First-principles data

HSE06 gives Hf11WO3 in P1 (far pair) a N(E) within ~0.4 eV of E_F of 0.448 states/eV per atom. HSE06 gives GaInP2 in P4/mmm (remark: doubtful: the k-mesh, or the interpolation on it, may be too coarse) a N(E) within ~0.4 eV of E_F of 0.425 states/eV per atom.